Simulation summary

compound & space group & method & result & experiment \\
\hline
Li2CuNi2O5 & Cm & DFT-r2SCAN & magnetic moment 0.00 μB/atom & - \\
hexagonal CrSi$_2$ & - & DFT-r2SCAN & density 5.17 g/cm³; energy above competing phases 21 meV/atom; cohesive energy 4.52 eV/atom & density = 4.99 g/cm³ (298 K, X-ray density) \\
Sc2O2Se & P63/mmc & r²SCAN+rVV10 & formation energy -3.28 eV/atom & - \\
ZnGa$_2$O$_4$ spinel & - & r²SCANh & calculated least direct gap 4.41 eV; density 6.24 g/cm³; energy above competing phases -55 meV/atom & density = 6.1544 g/cm³ \\
triclinic Si$_3$I$_3$Cl$_5$ & #1 & r²SCAN+D4 & magnetic moment 0.00 μB/atom & - \\
Hf$_2$BTe MAX phase & - & DFT-PBE & bulk modulus 123 GPa & - \\
cubic TlCl (thallium chloride) & #221 & HSEsol & formation energy -1.01 eV/atom & formation enthalpy = -204.1 kJ/mol, or -1.058 eV/atom (298 K) \\
trigonal RbNiWCl$_6$ (rubidium nickel tungsten chloride) & #149 & r²SCAN+U+rVV10 & density 3.57 g/cm³; energy above competing phases 21 meV/atom & - \\